First-principles data

formula; symmetry; case; theory; remark; result
amorphous In-Ga-Zn oxide (In:Ga:Zn = 10:1:1); -; "In atom (with a share of the trapped electrons; neighbours O at 2.07, 2.14, 2.15 and 2.15 Å; nearest metal In at 2.95 Å; 4.33 Å from the defect) at interstitial H (charge -1; as a hydroxyl; nearest metals In at 2.4 Å, In at 2.5 Å, In at 2.7 Å, In at 2.9 Å and Ga at 3.2 Å)"; HSE06 on r2SCAN geometries; "such values missed their lab check, which had only other elements; a learned potential made the glass; it may ionize in a larger cell; metals trap two of the electrons, and in HSE06 such forms are almost never as stable as charge +1; includes a lasting rearrangement of the glass"; "¹¹⁵In quadrupolar coupling constant C_Q 218 MHz; EFG asymmetry parameter η 0.51"
rutile O₂Sn; P4₂/mnm; interstitial cobalt diffusion, path: the lowest for long-range travel along one line, charge +3; r2SCAN meta-GGA; "a change of spin could lower the barrier; the supercell may bias an open shell's anisotropy; not checked against measurements"; "activation energy for migration under hydrostatic strain, volume change -1.5% 1.091 eV; activation energy for migration under hydrostatic strain, volume change +1.5% 0.938 eV; migration energy at -2% biaxial strain in the (001) plane 1.157 eV; migration energy at +2% biaxial strain in the (001) plane 0.865 eV; lowest migration barrier over all orientations with uniaxial stress along [100] giving -1% strain 1.105 eV; lowest migration barrier over all orientations with uniaxial stress along [100] giving +1% strain 1.076 eV"
polar orthorhombic (Pca21) Hf0.5Zr0.5O2 with Zn on 3.12% of the cation sites and compensating vacancies on 1.56% of the O sites; -; (001) film at 0% biaxial strain, one quasi-random Zr16Hf15ZnO63 cell, lowest unconstrained path found for polarization reversal in 32 formula units; r2SCAN meta-GGA; "not checked against measurements; the path passes a structure below both polar states"; polarisation switching barrier 35.2 meV per formula unit
amorphous In-Ga-Zn oxide (In:Ga:Zn = 2:1:2); -; "O atom (bonded to 2 In and 1 Zn; 1.70 Å from the defect) at interstitial H (charge -1; as a hydroxyl; nearest metals Ga at 2.3 Å, Zn at 2.4 Å, In at 2.9 Å, Zn at 3.1 Å and In at 3.3 Å)"; r2SCAN meta-GGA; "not checked against measurements; a learned potential made the glass; the structure isn't a minimum in HSE06; metals trap two of the electrons, and in HSE06 such forms are almost never as stable as charge +1; includes a lasting rearrangement of the glass; without the cell's charged background, about 0.2 eV higher per unit of positive charge; with the core hole its sign may differ"; "ΔEB(O 1s, initial state) with respect to the pristine-film O average -0.22 eV; ΔEB(O 1s, initial state) with respect to the same site in the defect-free cell 0.49 eV"
rutile O₂Ti; P4₂/mnm; osmium atom occupying a titanium lattice site, net spin 0 μB at charge +4 and 1 μB at charge +3; HISS + one-dimensional multiphonon theory with HSE06 coupling; "an unsure charge correction; depends on the cell's size; the host also self-traps holes; other routes probably dominate; such values missed their lab check badly, and real capture can be far faster"; direct non-radiative multiphonon capture cross-section for holes at 300 K, defect initially in charge state +3 1e-18 cm²
OH-terminated m-ZrO₂(1̄11) (4.5 bridging OH nm⁻²); -; "C atom (bonded to 3 H and C; one of 3 alike) of intact adsorbed dicobalt hexacarbonyl tert-butylacetylene, coverage 0.75 per nm²"; r2SCAN ΔSCF on r2SCAN+rVV10 geometries; "its lab check passed, but had no case like this; at best metastable, as a reacted form is lower; less sure, as electrons probably drifted into a level that the hole pulls down"; EB(C 1s) (adsorbate-free surface E_vac = 0, calibrated to one experimental line) 289.70 eV
ruthenium at the Σ5 (001) twist grain boundary in face-centered cubic iridium; -; one solute atom per 0.74 nm²; r2SCAN meta-GGA; only its sign was checked against measurements; "free-surface minus interface segregation energy per solute atom (Rice-Wang, negative = embrittling), with the most stable site on either fracture surface -0.02 eV; change in the Griffith work of interfacial separation due to the solute (most stable site on either fracture surface) 0.00 J/m²"
Ti2AlN; P63/mmc; Ga on Ti's site; r2SCAN meta-GGA; -; "q_Bader(Ga) -0.46 e; Ga magnetic moment 0 μB; trace of the relaxation volume tensor 1.1 Å^3; d_min(Ga-N) 2.40 Å; d_min(Ga-Al) 2.62 Å; d_min(Ga-Ti) 2.97 Å"
rocksalt PbSe; Fm3̄m; magnesium atom occupying a lead lattice site, in the growth that favours it most, with chemical potentials relative to the elements of -1.61 eV for Mg and 0 eV for Pb; r2SCAN+rVV10 with HSE06 band edges; not checked against measurements; "defect formation energy at the valence band maximum (q = 0) 0.41 eV; defect formation energy E^f for a mid-gap Fermi level 0.41 eV"
single Mo adatom at a close-packed step of Pt(100); -; -; DFT (PBEsol); "the same calculation in r2SCAN+rVV10 missed its lab check on barriers; the adatom is metastable, as it's lower once it enters or rearranges the surface; it may sink or react before it hops; functionals disagree on its spin"; "hopping activation energy on the upper side of the step, on the terrace 1.780 eV; step-edge diffusion barrier (hopping along the step's foot) 1.113 eV; step-edge crossing barrier for a downward hop, referenced to the adatom at the upper edge 1.945 eV; additional step-edge barrier for hopping down, taken as descent saddle energy minus terrace saddle energy 0.382 eV; push-out barrier for step descent, from the upper edge 0.155 eV; Ehrlich–Schwoebel barrier for exchange (step-descent saddle energy minus terrace saddle energy) -1.408 eV"
the transition state of the gas-phase ligand exchange ZrCl4 + BBr3 → ZrBrCl3 + BBr2Cl; -; singlet path, step 1 of 2; ωB97X-D3(BJ); -; "absolute value of the imaginary frequency 166 cm-1; Σq_Hirshfeld (atoms of reactant 1) -0.06 e"
NbN; P-6m2; C trapped at a vacancy of N, C next to 6 Nb and 2 N, including the vacancy's formation, C taken from diamond, removed N referred to the pure element; r2SCAN meta-GGA; not checked against measurements; energy of solution ΔE_sol (ZPE not included) 1.79 eV
bare tetragonal SrTiO3(001), TiO2-ended; -; "etch step *TiCl + HCl(g) → *TiCl-Cl + H (on 1 O) (HCl splitting its H-Cl bond; once the site has reacted with 1 HCl), 1.21 nm² cell"; rev-vdW-DF2//r2SCAN+rVV10; not checked against measurements; ΔE_ads before reaction (negative if bound) -0.81 eV
a-Al₂O₃ with F (reconstructed); -; one impact of a neutral 15 eV Ar atom, incident along the normal, on a line that passes 1.32 Å from F 0.7 Å above the top and 1.45 Å from Al 0.5 Å below the top, slab at 0 K, at the moment of the greatest force on the projectile; PBEsol on r2SCAN geometries; "not checked against measurements; one trajectory, not a mean; a learned potential made the glass"; E_pot − E_pot(slab at rest, projectile at ∞) 5.10 eV
O vacancy with 2 H atoms added near the interface between HfO₂ and Si(001); -; 1.1 Å into the amorphous HfO2 from interface 1, the upper (001) face of Si against HfO2; r2SCAN meta-GGA; "one site in one model; this method missed its lab check"; "O–H interatomic distance, q = +2 0.970 Å; harmonic O-H bond-stretching frequency, q = +2 3633 cm-1; anharmonic O-H stretch vibration wavenumber, q = +2 3409 cm-1; harmonic O-D stretch wavenumber at charge state +2 2645 cm-1; O-D stretch frequency including anharmonicity, defect charge +2 2527 cm-1"
Pt solute at the (112̄2)[11̄00] symmetrical tilt grain boundary in hcp Ru; -; one solute atom per 0.95 nm²; r2SCAN meta-GGA; "not checked against measurements; the host has moments that may be an artifact"; ΔE_seg,FS from substitutional bulk Ru, minimum-energy site on either fracture surface, negative if bound -0.89 eV
zincblende Si₀.₅Ge₀.₅; F4̄3m; manganese atom occupying a silicon lattice site, an ordered alloy, charge 0, spin 3/2, about C3v symmetry, nucleus: Ge with 4 Si at 2.40 to 2.41 Å, 6.05 Å from the atom with the most spin, mean of 6 alike; DD-PBE0 on HSE06 geometries; "may be spin-contaminated; sensitive to the k-mesh"; net spin within the atom's Voronoi cell -0.019 electrons
β-N₄Si₃; P6₃/m; carbon atom occupying a nitrogen lattice site adjacent to silicon on the nitrogen site, charge -1, spin 1/2, on the N site with 3 Si at a mean 1.73 Å and the N site with 3 Si at a mean 1.73 Å, about C1 symmetry, nucleus: Si with 3 N at 1.73 to 1.74 Å and 1 Si at 2.19 Å, 3.55 Å from the atom with the most spin; HSE06 hybrid DFT; "this charge is never the stable one; the isotropic part lacks core polarization"; "²⁹Si isotropic hf coupling (Axx + Ayy + Azz)/3 -67.0 MHz; anisotropic ²⁹Si hyperfine constant b (A∥ = a + 2b) -3.09 MHz"
CTi; Fm3̄m; hafnium diffusion by exchange with a vacancy, on Ti's site, paired with a vacancy of Ti; RPBE on r2SCAN geometries; "the same calculation in r2SCAN missed its lab check; a lower path may be missing"; diffusion activation energy at constant vacancy concentration 5.70 eV
solid Ga(C9H15O2)3 (C9H15O2 has SMILES CCCCC(C(C)=O)=C(C)[O-]); -; molecular crystal, space group P-1, 2 formula units per primitive cell, hypothetical packing copied from the Co analogue; rev-vdW-DF2; -; "mean r(Ga–O) 1.969 Å; closest intermolecular O···H contact 2.33 Å; closest intermolecular H···H contact 2.14 Å; closest intermolecular C···C contact 3.33 Å"
gaseous SeCl(OSiMe3); -; name: chloro(trimethylsiloxo)selenium; B2GP-PLYP-D3(BJ)//ωB97X-D3(BJ); not checked against measurements; "ionization energy without geometry relaxation 8.57 eV; adiabatic IE 8.12 eV; vertical EA 0.09 eV; EA_ad 1.86 eV; VDE (anion) 3.47 eV"
MgF2(110); -; reaction Mg(tfac)* + F* + Htfac(g) → Mg(tfac)2* + HF(g) (tfac = trifluoroacetylacetonate) at a top Mg atom (originally bonded to 5 F), 1.58 nm² cell; HSE06-D3(BJ)//r2SCAN+rVV10; "not checked against measurements; a state may be metastable"; ligand-uptake reaction energy 0.57 eV
the reaction Mo(CH2CHCH2)Cp(CO)2* → Mo(CH2CHCH2)(CO)2* + (Cp)* on Mo(321) precovered with 1.8 (Cp) per nm²; -; 1.67 nm² cell; harmonic transition-state theory on rev-vdW-DF2; "this method missed its lab check on clean surfaces' barriers; the barrier may be far too high, as the path may not begin at the reactant's lowest pose; a lower path, on which other bonds change too, may exist; only an estimate, as no saddle converged; may be too fast, as any rise to the separated fragments isn't counted"; log10 of the reactive sticking coefficient at 300 °C, neglecting site blocking by the layer -1.7
gas-phase protonolysis of (EtCp)Rh(CO)2 by CH₃SH, giving Rh(CH₃S)(CO)₂ and EtCpH; -; EtCpH: 1-ethylcyclopentadiene; PBE0-D3(BJ)//ωB97X-D3(BJ); "the same calculation in ωB97M-V missed its lab check on activation energies; the saddle lies below the separated products; part of the path wasn't followed, so the barrier may be higher"; enthalpy of the singlet transition state relative to the separated reactants at 298 K 47.3 kJ mol⁻¹